{"compound": "Sr2Hf7O16", "space_group": "R-3", "method": "hybrid DFT (HSE06)", "calculated band gap Eg [eV]": 6.14}
{"compound": "tetragonal ZrIrGa5", "space_group": "P4/mmm, No. 123", "method": "DFT (r2SCAN)", "calculated band gap including spin-orbit coupling [eV]": 0.00}